Computed values

[PBEsol+DMFT] MnPdCu₄ (F4̄3m, cubic): largest local d moment surviving at long times in the paramagnet = 3.890 μ_B, largest unscreened (instantaneous) d-shell local moment = 3.974 μ_B
[PBEsol+DMFT] MnCr2Se4 (P-1): largest local d moment surviving at long times in the paramagnet = 4.550 μ_B, largest unscreened (instantaneous) d-shell local moment = 4.604 μ_B
[PBEsol+DMFT] VNi₂Si₃ (P4̄m2, tetragonal): largest local d moment surviving at long times in the paramagnet = 0.611 μ_B, largest unscreened (instantaneous) d-shell local moment = 1.987 μ_B, mass enhancement m*/m = 1.446
[PBEsol+DMFT] V₄InC₂As (P6̄m2, hexagonal): largest local d moment surviving at long times in the paramagnet = 0.174 μ_B, largest unscreened (instantaneous) d-shell local moment = 1.813 μ_B, mass enhancement m*/m = 1.225
[PBEsol+DMFT] YNi₄Sn₆(001) slab (I4̄2m, tetragonal), thickness t = 4.6 Å: largest local d moment surviving at long times in the paramagnet = 0.068 μ_B, largest unscreened (instantaneous) d-shell local moment = 0.968 μ_B, mass enhancement m*/m = 1.190
[PBEsol+DMFT] TiNb2Mo6 (P-1): largest local d moment surviving at long times in the paramagnet = 0.142 μ_B, largest unscreened (instantaneous) d-shell local moment = 1.758 μ_B, mass enhancement m*/m = 1.111
[PBEsol+DMFT] TaIrSi (Pnma, orthorhombic), Mo_Ta, 1-in-8 replacement: largest local d moment surviving at long times in the paramagnet = 0.275 μ_B, largest unscreened (instantaneous) d-shell local moment = 1.786 μ_B
[PBEsol+DMFT] TiFe2Si (Fm-3m), (110) surface, 8.0 Å film: largest local d moment surviving at long times in the paramagnet = 0.450 μ_B, largest unscreened (instantaneous) d-shell local moment = 1.776 μ_B, mass enhancement m*/m = 1.452
[PBEsol+DMFT] antifluorite Li₆CoO₄, S_O, 1-in-16 replacement: largest local d moment surviving at long times in the paramagnet = 2.858 μ_B, largest unscreened (instantaneous) d-shell local moment = 2.883 μ_B
[PBEsol+DMFT] Fe₃SnC (Pm3̄m, cubic): largest local d moment surviving at long times in the paramagnet = 0.637 μ_B, largest unscreened (instantaneous) d-shell local moment = 1.826 μ_B
[PBEsol+DMFT] TiIrAl₃ (Pm3̄m, cubic), Ir_Ti (q = 0), 30-atom simulation cell: largest local d moment surviving at long times in the paramagnet = 0.525 μ_B, largest unscreened (instantaneous) d-shell local moment = 1.735 μ_B
[PBEsol+DMFT] La3CrAlS7 (P63), neutral S vacancy (site 2 of 3), 24-atom cell: largest local d moment surviving at long times in the paramagnet = 4.509 μ_B, largest unscreened (instantaneous) d-shell local moment = 4.568 μ_B
[PBEsol+DMFT] Ti₆VRh₅ (Cmmm, orthorhombic): largest local d moment surviving at long times in the paramagnet = 0.158 μ_B, largest unscreened (instantaneous) d-shell local moment = 1.859 μ_B, mass enhancement m*/m = 1.176
[PBEsol+DMFT] pseudobrookite MgTi₂O₅: largest local d moment surviving at long times in the paramagnet = 0.000 μ_B, largest unscreened (instantaneous) d-shell local moment = 1.166 μ_B
[PBEsol+DMFT] Ta4Rh (I4/m), (110) surface, 5.0 Å film: largest local d moment surviving at long times in the paramagnet = 0.104 μ_B, largest unscreened (instantaneous) d-shell local moment = 1.253 μ_B, mass enhancement m*/m = 1.024
[PBEsol+DMFT] Cs₃CuF₆ (P1̄, triclinic), Cl_F (site 3 of 3), 1-in-18 replacement: largest local d moment surviving at long times in the paramagnet = 1.829 μ_B, largest unscreened (instantaneous) d-shell local moment = 1.869 μ_B
[PBEsol+DMFT] CaRhIn₄ (Pmma, orthorhombic): largest local d moment surviving at long times in the paramagnet = 0.000 μ_B, largest unscreened (instantaneous) d-shell local moment = 1.118 μ_B
[PBEsol+DMFT] Ru₂AuAl₃(110) slab (P4/mmm, tetragonal), thickness t = 4.3 Å: largest local d moment surviving at long times in the paramagnet = 0.220 μ_B, largest unscreened (instantaneous) d-shell local moment = 1.437 μ_B, mass enhancement m*/m = 1.236
[PBEsol+DMFT] Ti₂CoPd (P4/mmm, tetragonal): largest local d moment surviving at long times in the paramagnet = 0.402 μ_B, largest unscreened (instantaneous) d-shell local moment = 1.651 μ_B
[PBEsol+DMFT] Mg₁₄CrGa (P6̄m2, hexagonal): largest local d moment surviving at long times in the paramagnet = 4.085 μ_B, largest unscreened (instantaneous) d-shell local moment = 4.179 μ_B
[PBEsol+DMFT] Mo2FeB2 (P4/mbm): largest local d moment surviving at long times in the paramagnet = 1.513 μ_B, largest unscreened (instantaneous) d-shell local moment = 2.152 μ_B
[PBEsol+DMFT] FeIr₆Ga₅ (C2/m, monoclinic), Si_Ga (site 3 of 3), 1-in-10 replacement: largest local d moment surviving at long times in the paramagnet = 2.779 μ_B, largest unscreened (instantaneous) d-shell local moment = 2.915 μ_B
[PBEsol+DMFT] GdCr₂Si₂ (I4/mmm, tetragonal): largest local d moment surviving at long times in the paramagnet = 1.058 μ_B, largest unscreened (instantaneous) d-shell local moment = 2.250 μ_B, mass enhancement m*/m = 2.094
[PBEsol+DMFT] Rh₄Fe (I4/mmm, tetragonal): largest local d moment surviving at long times in the paramagnet = 2.051 μ_B, largest unscreened (instantaneous) d-shell local moment = 2.557 μ_B